We ran GGA-PBEsol on substitutional silver on the cadmium site (AgCd) (site 2 of 2) in ordered CdIn0.5Al1.5O4 in Cm, No. 8 (1 in every 4 substituted) and found that its total magnetization of the cell is 1 Bohr magnetons and its largest on-site spin moment is 0.286 Bohr magnetons.
When a neutral Al vacancy (site 3 of 7) in Al7P3As3Sb in Imm2 (28-atom cell, from the pure elements) is calculated with optB88-vdW (remark: doubtful: it includes the strain energy of another functional's geometry), the energy of formation is 3.7 eV.
We ran revTPSS on a neutral silicon vacancy defect (VSi) in Mg2Ir2Si in P4/mbm, No. 127 (40 atoms per supercell, pure elements as reference) (remark: doubtful: it includes the strain energy of another functional's geometry) and found that its energy of formation is 2.7 eV.
We ran r²SCAN on substitutional zinc on the gallium site (ZnGa) (site 1 of 5) in InGa5PSb5 in P3m1, No. 156 (1 in every 20 substituted) (remark: doubtful) and found that its substitution energy E_sub is 0.3 eV.
We ran MS-B86bl on a neutral zirconium vacancy defect (VZr) in Sc2ZrAl6 in P6/mmm, No. 191 (54-atom supercell) and found that its mean density of states in a window of roughly ±0.4 eV centred on EF is 0.374 states/eV per atom.
We ran r²SCAN on CdHg3Sn2Si2P8 in C2 and found that its computed energy band gap is 0.0 eV.
When substitutional lead on the lithium site (PbLi) (site 1 of 2) in hexagonal lithium peroxide (1 in every 36 substituted) is calculated with WC (remark: doubtful: it includes the strain energy of another functional's geometry), the substitution energy E_sub is 5.1 eV.
We ran r²SCAN+D4 on SrZn2InGa (100) in Imm2, No. 44 (t_film = 8.7 Å) (remark: doubtful: the cell isn't fully relaxed) and found that its surface energy γ is 1.0 J m-2.
We ran HSE on Sn3Ge4C (11-20) in P3m1, No. 156 (t_film = 8.1 Å) and found that its computed energy band gap is 0.0 eV.
When Si2Ge in P4_32_12, No. 96 is calculated with PET-OMAD-S (machine-learned potential), the average volume per atom is 18 Å^3/atom.
We ran HSE on a 2D sheet of Pb2GeBr6 in P-31m, No. 162 (2L) and found that its ionisation energy is 7.1 eV.
We ran PET-OMat-S (machine-learned potential) on ScCuIn (11-20) in P6_3/mmc, No. 194 (t_film = 9.0 Å) and found that its surface energy γ is 1.3 J m-2.
When a neutral Ag vacancy in AgCu2SbTe4 in I-42m (40-atom cell, from the pure elements) is calculated with r²SCAN, the energy of formation is 0.4 eV.
We ran GGA-PBEsol on MnTiVSe4 in P1 (remark: doubtful: it relaxed to a cell whose proportions differ from the given one's by over 8%) and found that its mean density of states in a window of roughly ±0.4 eV centred on EF is 0.551 states/eV per atom and its largest on-site spin moment is 3.713 Bohr magnetons.
When Nb2RhAl3 in P6_3/mmc, No. 194 is calculated with r²SCAN, the compression modulus is 175 GPa.
When Co2Cu5 in Immm is calculated with DFT-LDA, the mean density of states in a window of roughly ±0.2 eV centred on EF is 1.058 states/eV per atom, the spin polarization P close to the Fermi level is -66.20 % and the largest on-site spin moment is 1.412 Bohr magnetons.